Task: estimate the r²SCAN+U result for PdV2O6 (P-1, triclinic).
Answer: magnetization M 0.00 μB per atom

Task: estimate the HSE result for CaCd15O16 (Im-3m, cubic).
Answer: magnetization M 0.00 μB per atom